Simulation summary

wurtzite GaN in P63mc, Mn on Ga's site next to interstitial F, charge 0, spin 3/2, about Cs symmetry, nucleus: Mn with 1 F at 1.82 Å and 4 N at 1.92 to 2.02 Å, part of the defect and with the most spin; r2SCAN on HSE06 geometries (remark: not checked against measurements; the sign means little, as η is near 1); C_Q(⁵⁵Mn): -46.8 MHz